| Formula | Space group | Case | Functional | Remark | Result |
|---|---|---|---|---|---|
| alpha-quartz silicon dioxide | P3_221 | O self-interstitial (O_i), most stable configuration of each charge state | hybrid DFT (HSE06) | the supercell may bias an open shell's anisotropy; it may have changed its form; not checked against measurements | transition level above the valence band top at +2% biaxial strain in the (001) plane (0/-1) 3.929 eV |
| amorphous InGaZnO4 (a-InGaZnO4) | - | Ga atom (bonded to 4 O; 3.57 Å from the defect) at an O vacancy (charge +2; the missing O was bonded to 3 In and 1 Ga; nearest metals In at 2.2 Å, Ga at 2.2 Å, In at 2.4 Å, In at 2.9 Å and Zn at 3.5 Å) | HSE06 on r²SCAN geometries | such values missed their lab check; a learned potential made the glass | quadrupole coupling C_Q of ⁷¹Ga 12.6 MHz |
| Ta diffusion in the fcc Cu matrix, away from grain boundaries | - | - | DFT (r2SCAN) | this method missed its lab check | energy of the substitutional Ta above the most stable state of Ta there 0.00 eV; energy of the pair of substitutional Ta and a vacancy on Cu sites above the most stable state of Ta there 1.12 eV |
| interstitial O inside the layer in free-standing monolayer 2H-MoSe2 | - | - | hybrid DFT (HSE06) | not checked against measurements | binding energy of the free neutral atom to the sheet (positive if bound) 2.07 eV |
| adsorbed CHNH2 on Al-terminated θ-CuAl2(001) | - | - | rev-vdW-DF2 | - | shortest bond from adsorbate C to surface Al 2.02 Å; shortest bond from adsorbate N to surface Al 2.04 Å; C-H bond length within the adsorbate 1.10 Å; C-N bond length within the adsorbate 1.51 Å; N-H bond length within the adsorbate 1.03 Å |
| surface-hydroxylated m-HfO2(-111) (2.3 OH_t and 2.3 OH_br per nm²) | - | Si atom (bonded to O and 3 C) of intact adsorbed SiMe3(OMe), adsorption density 0.76 nm⁻² | r²SCAN ΔSCF on r²SCAN+rVV10 geometries | not checked against measurements; at best metastable, as a reacted form is lower | core-level Si 2p3/2 binding-energy shift (relative to Si bonded to O and 3 C in gaseous SiMe3(OMe)) 0.24 eV; initial-state part of the Si 2p3/2 shift (relative to Si bonded to O and 3 C in gaseous SiMe3(OMe)) 1.31 eV; final-state (screening) part of the Si 2p3/2 shift (relative to Si bonded to O and 3 C in gaseous SiMe3(OMe)) -1.07 eV |
| surface reaction CH3CHC_ads → CH2CHC_ads + H_ads on single-crystal Ir(111) | - | - | RPBE//rev-vdW-DF2 | not checked against measurements | reaction energy (each species adsorbed separately) 0.27 eV |
| α-Al2O3(0001) (initially bare) at a coverage of 15.3 HCl/nm² | - | removal of one surface atom as H2O(g), simulation cell with a 1.37 nm² cross-section parallel to the surface | rev-vdW-DF2//r²SCAN+rVV10 | not checked against measurements; a rebuilt layer, which a real surface needn't reach; an upper bound | removal energy (at the easiest site found, with any ligands taken from the surface) 1.51 eV |
| Ta_4 on clean Si(100)-p(2×2) with buckled dimers | - | most stable configuration found, no reaction with the surface | rev-vdW-DF2 | the same calculation in r2SCAN+rVV10 missed its lab check; an atom lies within the surface; the flat form isn't level | energy per atom relative to the bulk metal 1.06 eV; binding energy per atom against free atoms (positive if bound) 7.20 eV |
| bare Ru(0001) surface | - | reaction [C2H3O2]* + TiCl4 → Cl* + [C2H3O2]TiCl3* at a full inhibitor layer of acetic acid (bound by AcOH → C2H3O2* + ½ H2; 7.6 per nm²), cell footprint 1.57 nm² | optB88-vdW//r²SCAN+rVV10 | not checked against measurements; a chelated product may be lower; a product has no bond to the surface, and might desorb | reaction energy (from the separated reactants to the adsorbed products) -1.13 eV |
| elementary step *CO → *C + *O on Mo(110) in the presence of 7.1 preadsorbed CO per nm² | - | 1.12 nm² of surface per periodic cell | rev-vdW-DF2 | the barrier may be too high, as the path starts above the reactants' lowest state | C-O distance in the transition state (breaking bond) 1.76 Å; magnitude of the transition state's imaginary frequency (rigid slab) 506 cm-1; net Bader charge on the adsorbate in the transition state -1.75 e; zero-point correction to the forward barrier -0.04 eV |
| non-crystalline Si3N4 functionalized with NH2 at 4.3 groups/nm² and NH at 4.3 groups/nm² | - | O atom (in C2H4O; bonded to C, and to Si of the surface) of reacted MeCHO (inserted into a surface Si-N bond), adsorption density 0.86 nm⁻² | PBEsol ΔSCF on r²SCAN+rVV10 geometries | its lab check passed, but had no case like this; one small patch, and a learned potential made the glass; the surface is metastable, as it has a lower form; other products may be lower | core-level O 1s binding energy (from the vacuum level of the adsorbate-free surface, calibrated to one measured line) 535.44 eV |
| pristine Co(0001) | - | ordered monolayer of the thiol C11H24S (R-SH → RS* + ½ H2, R = undecyl), coverage 4.76 molecules nm⁻², 1 per surface cell | r²SCAN+rVV10 on rev-vdW-DF2 geometries | this kind of calculation missed its lab check; such changes were mostly too negative | change in work function on coating -1.89 eV |
| gas-phase dissociative ionization e⁻ + HfCl3(OSiMe3) → HfCl2(OSiMe3) + Cl⁺ + 2 e⁻ | - | - | r²SCAN-D4//ωB97X-D3(BJ) | not checked against measurements | thermochemical threshold energy at 0 K 18.34 eV |
| gas-phase H2O activation by RhCl(CO)2 through oxidative addition to yield RhH(OH)Cl(CO)2 | - | - | CCSD(T)//ωB97X-D3(BJ) | the same calculation in ωB97M-V missed its lab check on activation energies; its basis overbinds saddles with such heavy atoms, so the barrier is probably too low | activation enthalpy at 298 K (from separated reactants, singlet path) 66.5 kJ/mol |